{"compound": "Ir2AlSi2(10-10) surface", "space_group": "P-3m1", "system": "thickness t = 7.1 Å", "method": "DFT-PBEsol", "average nearest-neighbor distance [Å]": 2.374, "z_max − z_min of the slab's atomic positions [Å]": 5.678, "minimum interatomic distance [Å]": 2.354}
{"compound": "NbSSe", "system": "sheet", "method": "RPBE", "average DOS within approximately ±0.4 eV of the Fermi level [states/eV per atom]": 0.565}
{"compound": "YB4(100) surface", "space_group": "P4/mbm", "system": "thickness t = 14.2 Å", "experiment": "YB4 (phase not stated): work function 3.45 eV (1890 K, effective work function, approximate, thermionic emission)", "method": "DFT-r2SCAN", "work function φ [eV]": 3.71}
{"compound": "SiC", "space_group": "I-4m2", "system": "P_C, 1-in-16 doping, with +1% equibiaxial strain parallel to (001)", "experiment": "undoped SiC (2H, P63mc): band gap 3.2 eV", "method": "DFT (LDA)", "theoretical widest gap in the density of states around E_F [eV]": 0.819, "theoretical ε(lowest unoccupied) − ε(highest occupied) [eV]": 0.000}